* In-Ga-Zn oxide (amorphous, 1:3:2 metal atomic ratio), Ga atom (bonded to 4 O; 3.09 Å from the defect) at an O vacancy holding one H (charge -1; as H on metal; the missing O was bonded to 1 In, 1 Ga and 1 Zn; nearest metals Zn at 1.5 Å, Ga at 1.6 Å, In at 2.4 Å, Ga at 3.1 Å and Zn at 3.3 Å): r2SCAN (remark: not checked against measurements; a learned potential made the glass; the structure isn't a minimum in HSE06; metals trap two of the electrons, and in HSE06 such forms are almost never as stable as charge +1; without the cell's charged background, about 0.2 eV higher per unit of positive charge; with the core hole its sign may differ) initial-state Ga 1s binding energy relative to the average for gallium in the defect-free film 0.27 eV, initial-state Ga 1s core-level shift (CLS) from the same atom's binding energy in the pristine structure 0.10 eV
* reduced-density amorphous InGaZnO4 (ρ = 5.53 g cm⁻³), Ga atom (bonded to 5 O; 3.77 Å from the defect) at interstitial H (charge -1; as H on metal; nearest metals In at 1.9 Å, In at 2.0 Å, Zn at 2.2 Å, Ga at 3.2 Å and Zn at 3.3 Å): r2SCAN (remark: not checked against measurements; a learned potential made the glass; usually not the lowest form at this charge; without the cell's charged background, about 0.2 eV higher per unit of positive charge; with the core hole its sign may differ) initial-state Ga 1s binding energy relative to the average for gallium in the defect-free film 0.32 eV, initial-state Ga 1s core-level shift (CLS) from the same atom's binding energy in the pristine structure -0.11 eV
* In-Ga-Zn oxide (amorphous, 2:3:1 metal atomic ratio), Ga atom (bonded to 6 O; 3.78 Å from the defect) at an O vacancy holding one H (charge +1; as H on metal; the missing O was bonded to 2 In and 1 Ga; nearest metals Ga at 1.7 Å, In at 2.1 Å, In at 3.3 Å, In at 3.5 Å and Ga at 3.6 Å): r2SCAN (remark: not checked against measurements; a learned potential made the glass; without the cell's charged background, about 0.2 eV higher per unit of positive charge; with the core hole its sign may differ) initial-state Ga 1s binding energy relative to the average for gallium in the defect-free film -0.23 eV, initial-state Ga 1s core-level shift (CLS) from the same atom's binding energy in the pristine structure -0.04 eV
* non-crystalline Ga2O3, Ga atom (bonded to 5 O; 2.86 Å from the defect) at interstitial H (charge -1; as H on metal; nearest metals Ga at 1.6 Å, Ga at 2.8 Å, Ga at 2.9 Å, Ga at 3.0 Å and Ga at 3.2 Å): r2SCAN (remark: not checked against measurements; a learned potential made the glass; usually not the lowest form at this charge; without the cell's charged background, about 0.2 eV higher per unit of positive charge; with the core hole its sign may differ) initial-state Ga 1s binding energy relative to the average for gallium in the defect-free film -0.54 eV, initial-state Ga 1s core-level shift (CLS) from the same atom's binding energy in the pristine structure -0.11 eV
* amorphous Ga-Zn-O with Ga:Zn = 1:1, Ga atom (bonded to 5 O; 2.60 Å from the defect) at interstitial H (charge +1; as a hydroxyl; nearest metals Zn at 2.4 Å, Zn at 2.4 Å, Zn at 2.5 Å, Ga at 2.6 Å and Ga at 2.7 Å): r2SCAN (remark: not checked against measurements; a learned potential made the glass; includes a lasting rearrangement of the glass; without the cell's charged background, about 0.2 eV higher per unit of positive charge; with the core hole its sign may differ) initial-state Ga 1s binding energy relative to the average for gallium in the defect-free film -0.23 eV, initial-state Ga 1s core-level shift (CLS) from the same atom's binding energy in the pristine structure 0.11 eV
* In-Ga-Zn oxide (amorphous, 1:2:1 metal atomic ratio), Ga atom (bonded to 5 O; 3.86 Å from the defect) at an O vacancy holding two H (charge +2; as one H on metal and a hydroxyl; the missing O was bonded to 2 In, 1 Ga and 1 Zn; nearest metals Zn at 2.0 Å, Ga at 2.1 Å, In at 2.5 Å, In at 2.9 Å and Ga at 3.2 Å): r2SCAN (remark: not checked against measurements; a learned potential made the glass; without the cell's charged background, about 0.2 eV higher per unit of positive charge; with the core hole its sign may differ) initial-state Ga 1s binding energy relative to the average for gallium in the defect-free film 0.16 eV, initial-state Ga 1s core-level shift (CLS) from the same atom's binding energy in the pristine structure -0.10 eV
* amorphous In-Ga oxide (In:Ga = 2:1), Ga atom (bonded to 4 O; 2.87 Å from the defect) at an O vacancy holding one H (charge +1; as H on metal; the missing O was bonded to 3 In and 1 Ga; nearest metals In at 2.1 Å, Ga at 2.1 Å, In at 2.4 Å, In at 2.6 Å and In at 3.3 Å): r2SCAN (remark: not checked against measurements; a learned potential made the glass; without the cell's charged background, about 0.2 eV higher per unit of positive charge; with the core hole its sign may differ) initial-state Ga 1s binding energy relative to the average for gallium in the defect-free film 0.15 eV, initial-state Ga 1s core-level shift (CLS) from the same atom's binding energy in the pristine structure 0.07 eV
* In-Ga-Zn oxide (amorphous, 2:1:1 metal atomic ratio), Ga atom (bonded to 4 O; 3.77 Å from the defect) at interstitial H (charge -1; as H on metal; nearest metals Ga at 1.5 Å, In at 2.3 Å, In at 2.9 Å, In at 3.1 Å and In at 3.3 Å): r2SCAN (remark: not checked against measurements; a learned potential made the glass; usually not the lowest form at this charge; includes a lasting rearrangement of the glass; without the cell's charged background, about 0.2 eV higher per unit of positive charge; with the core hole its sign may differ) initial-state Ga 1s binding energy relative to the average for gallium in the defect-free film 0.00 eV, initial-state Ga 1s core-level shift (CLS) from the same atom's binding energy in the pristine structure 0.12 eV
* amorphous Ga-Zn-O with Ga:Zn = 2:1, Ga atom (bonded to 4 O; 1.84 Å from the defect) at an O vacancy (charge +2; the missing O was bonded to 2 Ga and 2 Zn; nearest metals Ga at 1.8 Å, Zn at 2.3 Å, Zn at 2.6 Å, Ga at 2.6 Å and Zn at 3.0 Å): r2SCAN (remark: not checked against measurements; a learned potential made the glass; includes a lasting rearrangement of the glass; without the cell's charged background, about 0.2 eV higher per unit of positive charge; with the core hole its sign may differ) initial-state Ga 1s binding energy relative to the average for gallium in the defect-free film 0.52 eV, initial-state Ga 1s core-level shift (CLS) from the same atom's binding energy in the pristine structure 0.50 eV